Simulation summary

Q: What does PBE+D3(BJ) give for wurtzite CdS (P63mc)?
A: The lowest zone-center optical phonon frequency (negative if imaginary) is 36.59 1/cm.

Q: What does RPBE give for cubic perovskite RbPbI3?
A: The lowest zone-center optical phonon frequency (negative if imaginary) is -30.68 1/cm.

Task: estimate the PBEsol result for Nb2CuAl intermetallic (No. 47) (-1% biaxial strain in the (001) plane).
Answer: lowest zone-center optical phonon frequency (negative if imaginary) 116.7 1/cm

Task: estimate the PBE result for InAlPSb (Pmm2).
Answer: lowest zone-center optical phonon frequency (negative if imaginary) 64.54 1/cm

Task: estimate the GFN1-xTB (tight binding) result for Ga2Al2As3Sb (No. 6).
Answer: lowest zone-center optical phonon frequency (negative if imaginary) 31.27 1/cm

Q: What does optB88-vdW give for 2H-WSe2 (P63/mmc) (at 1.5 GPa)?
A: The lowest zone-center optical phonon frequency (negative if imaginary) is 29.35 1/cm.

Task: estimate the PET-OMat-S (machine-learned potential) result for ScHfNi4 intermetallic (No. 216).
Answer: lowest zone-center optical phonon frequency (negative if imaginary) 96.11 1/cm

Q: What does PBE give for Rb2PtS2 (rubidium platinum sulfide) (No. 71) (-3.6% uniaxial strain along [100], other dimensions held)?
A: The lowest zone-center optical phonon frequency (negative if imaginary) is 57.34 1/cm, the mean high-frequency relative permittivity is 5.269 and the orientationally averaged refractive index in the long-wavelength limit is 2.295.

Q: What does PET-OMAD-S (machine-learned potential) give for SnSi7Ge8 (No. 115)?
A: The lowest zone-center optical phonon frequency (negative if imaginary) is 39.99 1/cm.

Task: estimate the revPBE result for rutile TiO2 (-0.5% biaxial strain in the (001) plane).
Answer: lowest zone-center optical phonon frequency (negative if imaginary) -132.8 1/cm, mean high-frequency relative permittivity 7.850 and orientationally averaged refractive index in the long-wavelength limit 2.802
Experiment gives unstrained TiO2 (rutile, P42/mnm) an electronic permittivity of 7.37 (weighted mean over directions) and a refractive index of 2.903 (at 589 nm, higher of two principal indices).

Task: estimate the revPBE result for Ag2CaO2 (silver calcium oxide) (No. 15).
Answer: lowest zone-center optical phonon frequency (negative if imaginary) 42.51 1/cm

Q: What does r2SCAN give for CuPt-ordered In2PAs (No. 160) (+1% uniaxial strain along [0001])?
A: The lowest zone-center optical phonon frequency (negative if imaginary) is 50.23 1/cm.

Task: estimate the PET-MAD-S 1.6+D3(BJ) (machine-learned potential) result for marcasite-type RuSb2 (No. 58) (+1.2% biaxial strain in the (001) plane).
Answer: lowest zone-center optical phonon frequency (negative if imaginary) 90.80 1/cm

Q: What does SevenNet-0 (machine-learned potential) give for a 2D form of CdI2 (cadmium iodide) (-1.5% biaxial strain in its plane)?
A: The lowest zone-center optical phonon frequency (negative if imaginary) is 44.13 1/cm.

Task: estimate the PBE+D3(BJ) result for AlBN2 (No. 187) (at 1 GPa) (remark: doubtful).
Answer: lowest zone-center optical phonon frequency (negative if imaginary) -110.2 1/cm

Task: estimate the PET-MAD-S 1.6+D3(BJ) (machine-learned potential) result for As2Se3 (No. 12).
Answer: lowest zone-center optical phonon frequency (negative if imaginary) 45.18 1/cm

Q: What does SevenNet-0 (machine-learned potential) give for Ru8SiGe3 (P-6m2)?
A: The lowest zone-center optical phonon frequency (negative if imaginary) is -68.69 1/cm.

Task: estimate the PET-OMAD-S (machine-learned potential) result for HfTiCN (P4/mmm) (on the lattice of HfZrCN).
Answer: lowest zone-center optical phonon frequency (negative if imaginary) 185.5 1/cm

Task: estimate the r2SCAN result for YSc2In2N5 (yttrium scandium indium nitride) (No. 44).
Answer: lowest zone-center optical phonon frequency (negative if imaginary) 102.8 1/cm, mean high-frequency relative permittivity 8.354 and orientationally averaged refractive index in the long-wavelength limit 2.890

Q: What does PBE+D3 give for In2AlP2As (No. 156)?
A: The lowest zone-center optical phonon frequency (negative if imaginary) is 40.93 1/cm.

Task: estimate the LDA result for GaAl2AsSb2 (Cm).
Answer: lowest zone-center optical phonon frequency (negative if imaginary) 62.82 1/cm

Task: estimate the PET-OMAD-S (machine-learned potential) result for Hf4Ti3N7 (hafnium titanium nitride) (No. 12).
Answer: lowest zone-center optical phonon frequency (negative if imaginary) 110.5 1/cm

Task: estimate the PET-MAD-S 1.6 (machine-learned potential) result for Zn2Cd2HgSe5 (zinc cadmium mercury selenide) (No. 156).
Answer: lowest zone-center optical phonon frequency (negative if imaginary) 14.09 1/cm

Q: What does SevenNet-0 (machine-learned potential) give for HfVCo2Si2 (Pmc21)?
A: The lowest zone-center optical phonon frequency (negative if imaginary) is 91.15 1/cm.

Q: What does PBEsol give for HfSnO4 (hafnium tin oxide) (No. 65) (+1.6% biaxial strain in the (001) plane)?
A: The lowest zone-center optical phonon frequency (negative if imaginary) is 120.1 1/cm.

Task: estimate the MACE-MPA-0 (machine-learned potential) result for SrPbSc4O8 (strontium lead scandium oxide) (No. 38).
Answer: lowest zone-center optical phonon frequency (negative if imaginary) 40.73 1/cm

Q: What does MACE-MPA-0 (machine-learned potential) give for NaBiSn2O6 (sodium bismuth tin oxide) (No. 99)?
A: The lowest zone-center optical phonon frequency (negative if imaginary) is -72.55 1/cm.

Task: estimate the PET-MAD-S 1.6 (machine-learned potential) result for Hg2SSe (No. 156) (-1.2% biaxial strain in the (0001) plane).
Answer: lowest zone-center optical phonon frequency (negative if imaginary) 22.07 1/cm

Q: What does r2SCAN give for BiGa2N3 (P3m1)?
A: The lowest zone-center optical phonon frequency (negative if imaginary) is 27.12 1/cm.

Q: What does PET-OMAD-S (machine-learned potential) give for ZrTa3Si4 (zirconium tantalum silicide) (No. 25)?
A: The lowest zone-center optical phonon frequency (negative if imaginary) is 21.99 1/cm.

Task: estimate the PET-OMat-S (machine-learned potential) result for TiAl2 intermetallic (No. 65) (-2.4% uniaxial strain along [100]).
Answer: lowest zone-center optical phonon frequency (negative if imaginary) 207.1 1/cm

Task: estimate the MACE-MPA-0+D3(BJ) (machine-learned potential) result for HfZrO4 (hafnium zirconium oxide) (No. 115) (+3% shear strain between [001] and [110]).
Answer: lowest zone-center optical phonon frequency (negative if imaginary) 75.59 1/cm